DFT results

1. monoclinic hafnium(IV) oxide, pair made of a carbon dopant on an oxygen site and an interstitial copper atom, q = -1, 4-coordinate O site, point group C1: RPBE at r²SCAN's lattice bond length r(C–Cu) in the defect centre 1.921 Å